{"formula": "LiSe5S3", "sg": "P1", "xc": "HSE06+D3(BJ)", "remark": "doubtful: it includes the strain energy of another functional's geometry", "E_form [eV atom⁻¹]": -0.02}
{"formula": "hexagonal tungsten digermanide", "sg": "P6222", "xc": "HSE", "E_form [eV atom⁻¹]": 0.15}
{"formula": "L12 VNi3", "sg": "Pm-3m", "xc": "RPA@PBEsol", "remark": "doubtful: it includes the strain energy of another functional's geometry", "E_form [eV atom⁻¹]": -0.16}
{"formula": "trigonal magnesium aluminum silicide (MgAl2Si2)", "sg": "P-3m1", "xc": "GGA-PBEsol", "E_form [eV atom⁻¹]": -0.01}